First-principles data

| compound | space group | case | theory | lowest q = 0 optical phonon frequency ν_opt (minus sign if imaginary) [cm-1] |
|---|---|---|---|---|
| InAuS2 | - | 2D form | PET-OMAD-S (machine-learned potential) | 24.56 |
| Hg3S2Se | No. 156 | - | DFT (LDA) | 20.71 |
| cristobalite-type BPO4 | I-4 | - | SevenNet-0 (machine-learned potential) | 202.5 |
| chalcopyrite CdSiAs2 | I-42d | - | SevenNet-l3i5+D3(BJ) (machine-learned potential) | 40.09 |
| B2 CdAu | - | +2.4% biaxial strain in (001), no Poisson relaxation | DFT-PBEsol | 103.5 |
| Sc10Ge3Si3 | No. 189 | - | MACE-MPA-0 (machine-learned potential) | 63.89 |
| CrTaN2 | No. 44 | - | MACE-MPA-0 (machine-learned potential) | 170.6 |
| orthorhombic SiSe2 | Ibam | +1.5% biaxial strain in the (100) plane | PET-OMat-S+D3(BJ) (machine-learned potential) | 35.65 |